First-principles data

Task: estimate the r²SCAN result for the 12 O atoms (those within 4 Å of the defect) at an O vacancy holding one H (charge -1; as H on metal; the missing O was bonded to 3 In; nearest metals In at 2.0 Å, In at 2.2 Å, In at 2.3 Å, Ga at 3.2 Å and Zn at 3.6 Å) in low-density a-InGaZnO4 model with ρ = 4.75 g·cm⁻³ (remark: not checked against measurements; a learned potential made the glass; it may ionize in a larger cell; metals trap two of the electrons, and in HSE06 such forms are almost never as stable as charge +1; without the cell's charged background, about 0.2 eV higher per unit of positive charge).
Answer: initial-state contribution to the mean oxygen 1s binding-energy shift from the same atoms in the absence of the defect -0.09 eV